DFT results

## Rb2RuI6(111) [Fm-3m], thickness t = 19.1 Å
DFT-PBEsol results
workfunction: 5.28 eV

## Ba2CaIn2Sb4 [C2/m]
DFT-r2SCAN results
E_f: -0.90 eV/atom

## SrZn2Sn2(100) [P21/m], thickness t = 9.4 Å
DFT-r2SCAN results
remark: doubtful
DOS within ~0.2 eV of E_F: 0.251 states/eV per atom

## VSnO4 [I41md], (100) surface, 9.8 Å film
BEEF-vdW results
workfunction: 5.42 eV